First-principles data

compound, symmetry, theory, result, experimental value
HfZrTi₂O₈ (hafnium zirconium titanium oxide), Cm, SevenNet-l3i5 (machine-learned potential), formation energy from the elements -3.24 eV/atom, -
SnO2, P42/nmc, mBJ, average electron effective mass 0.25 m₀, SnO2 (P42/mnm): electron mass = 0.3 m_e (density-of-states)